* (111)-oriented cubic Mn2FeCo surface in F-43m: r2SCAN meta-GGA surface energy γ 1.96 J m-2
* (02-21)-oriented rhombohedral ZrTi2Ni9 surface in R-3m, no spin: r2SCAN meta-GGA surface energy γ 2.42 J m-2
* SbAsO4 in P21/m, (001) surface: r2SCAN+rVV10 surface energy γ 0.26 J m-2
* trigonal Tm3RuZn2 in P-3m1: r2SCAN meta-GGA (remark: 4f moments left out) net spin moment 0.00 μ_B/atom
* Mn2In2Ge in P-3m1: r2SCAN meta-GGA E_f -0.04 eV atom⁻¹
* Ba2CaAs2 in Cmcm: r2SCAN+rVV10 net spin moment 0.00 μ_B/atom
* monoclinic In2Ti2O7 in C2/m: r2SCAN+rVV10 elastic shear modulus 45 GPa, Young's modulus of elasticity 122 GPa
* (101)-oriented monoclinic Hf5O2N5 surface in C2/m: r2SCAN meta-GGA surface energy γ 1.49 J m-2